First-principles data

According to r²SCAN+rVV10, a Mo atom (bonded to 6 F, and to N of the surface) of intact adsorbed MoF6 on bare GaN(10-10) (coverage 1.01 per nm²) has a shortest bond length Mo-F of 1.82 Å, a longest bond length Mo-F of 2.12 Å, a bond length Mo-N (to the surface) of 1.87 Å and a height above the adsorbate-free surface's top heavy atom of 1.9 Å.